DFT results

Calculations on the (001) surface of Y3CBi (Cmmm) with r²SCAN+rVV10 yield a surface energy σ of 1.04 J m-2.
Calculations on the (11-26) surface of Ta6C3N (R3) with r²SCAN+rVV10 yield a surface energy σ of 3.24 J m-2.
With r2SCAN, we obtain for the (211) surface of Nb4CoSi (P4/mcc) (no spin) a surface energy σ of 2.53 J m-2.
Calculations on trigonal ordered ScMg<sub>0.5</sub>Zn<sub>1.5</sub> (0001) (P-3m1, no. 164) with r2SCAN yield a surface energy σ of 1.40 J m-2.
Calculations on the (001) surface of GaSbSe3 (Pnma) with r²SCAN+rVV10 yield a surface energy σ of 0.18 J m-2.
With r2SCAN, we obtain for orthorhombic AuPd<sub>2</sub>Ti<sub>2</sub> (100) (Cmcm, no. 63) a surface energy σ of 2.01 J m-2.
With r²SCAN+U, we obtain for triclinic GaFeBi<sub>2</sub>O<sub>6</sub> (100) (P1, no. 1) a surface energy σ of 0.70 J m-2.
Calculations on the (015) surface of Mn4RuAl5 (Pmmm) with r2SCAN yield a surface energy σ of 1.64 J m-2.
Calculations on monoclinic ZrSc<sub>4</sub>O (110) (C2/c, no. 15) with r2SCAN yield a surface energy σ of 1.38 J m-2.
With r²SCAN+rVV10, we obtain for tetragonal RuMn<sub>3</sub>La<sub>4</sub>Si<sub>4</sub> (001) (P-4m2, no. 115) a surface energy σ of 0.66 J m-2.
Calculations on rhombohedral SnAlMo<sub>3</sub>Nb<sub>3</sub> (10-11) (R3, no. 146) with r2SCAN yield a surface energy σ of 2.38 J m-2.
Calculations on the (13-3) surface of CuGe2As3 (Cc) with PBEsol yield a surface energy σ of 0.71 J m-2.
With r2SCAN, we obtain for orthorhombic MoYO<sub>3</sub> (121) (Pnma, no. 62) a surface energy σ of 1.57 J m-2.
With r²SCAN+rVV10, we obtain for monoclinic Cr<sub>3</sub>K<sub>2</sub>Te<sub>6</sub> (131) (C2/m, no. 12) a surface energy σ of 0.44 J m-2.
Calculations on the (0001) surface of HfMnGe (P-62m) with r2SCAN yield a surface energy σ of 2.12 J m-2.
Calculations on the (010) surface of Ag3ZnIn (P21/m) with r2SCAN yield a surface energy σ of 0.79 J m-2.